compound; space group; theory; minimum plasma energy over polarizations [eV]; integrated solar absorptance A_sol of an optically flat surface [%]; plasmonic figure of merit −ε′/ε″ at 1064 nm; 1064 nm reflectivity [%]; visible light transmittance of a film 10 nm thick [%]; polarised reflectance contrast ΔR at 1064 nm [points]
Pt₄Ba₃Sb₂; #189; r2SCAN+rVV10; 1.83; 53; 0.26; 51; 39; 45